Calculated properties

r²SCAN run on Mg4Cu15Ag5CdZn15 in R-3m finished: shear modulus G = 33 GPa, Young's modulus E = 89 GPa
r2SCAN+U run on Na2CuTiO4 in C2/c finished: shear modulus G = 67 GPa, Young's modulus E = 169 GPa
r2SCAN+U+rVV10 run on VOF4 in P21/m finished: shear modulus G = 9 GPa, Young's modulus E = 24 GPa
PBEsol run on Na2Zn11Al6 in R-3m finished: shear modulus G = 30 GPa, Young's modulus E = 78 GPa
r²SCAN run on LuMgHf2N4 in Imma finished: shear modulus G = 166 GPa, Young's modulus E = 398 GPa
r²SCAN run on Ti3SnO in Cmcm finished: shear modulus G = 48 GPa, Young's modulus E = 130 GPa
r²SCAN run on Rb3Ca2VMo2O12 in C2 finished: shear modulus G = 24 GPa, Young's modulus E = 61 GPa
r2SCAN+rVV10 run on skippenite (Bi2TeSe2) in R-3m finished: shear modulus G = 20 GPa, Young's modulus E = 49 GPa
r2SCAN+rVV10 run on Sc3Se4 in C2/m finished: shear modulus G = 44 GPa, Young's modulus E = 106 GPa
r²SCAN run on SrFe2O4 in P21/c finished: shear modulus G = 32 GPa, Young's modulus E = 83 GPa
r²SCAN run on CsPt9AgGeSb2 in Amm2 finished: shear modulus G = 38 GPa, Young's modulus E = 98 GPa
r2SCAN+rVV10 run on KIn4(PF6)4I in I4 finished: shear modulus G = 5 GPa, Young's modulus E = 14 GPa